Computed values

r2SCAN run on rock-salt ZrSe (Fm-3m) finished: calculated energy band gap = 0.0 eV
r2SCAN run on ZrMnPt6 (Fm-3m) finished: calculated energy band gap = 0.0 eV
HSE06 run on orthorhombic CaHfO3 (Pnma) finished: calculated energy band gap = 6.2 eV
r2SCAN+rVV10 run on NaAlPH (P3m1) finished: calculated energy band gap = 2.6 eV
HSE06 run on Ba3ThS7 (Imm2) finished: calculated energy band gap = 2.9 eV
r2SCAN+U run on NiVO4 (C2/m) finished: calculated energy band gap = 0.0 eV
HSE06 run on KAg2TaSe4 (Ama2) finished: calculated energy band gap = 2.4 eV
r2SCAN+rVV10 run on GaGeSe (R-3m) finished: calculated energy band gap = 0.6 eV
HSEsol run on LiInSn2Se6 (Cc) finished: calculated energy band gap = 2.2 eV
HSE06 run on Ba4Nb2O9 (P-3c1) finished: calculated energy band gap = 5.0 eV
r2SCAN run on Cr4SiSe8 (F-43m) finished: calculated energy band gap = 0.5 eV
HSE06 run on OsTe2 (Pnnm) finished: calculated energy band gap = 1.1 eV